Calculated properties

Crystal & Symmetry & Case & Functional & me* [m_0] & experiment \\
\hline
tetragonal CdF₂ & P4₂/mnm & (001)-plane biaxial strain: -1.2% & GGA-PBEsol & 0.42 & unstrained CdF2 (Fm-3m): electron mass = 0.4 m_e \\
GaAl4Sb5 & Cm & - & r²SCAN & 0.22 & - \\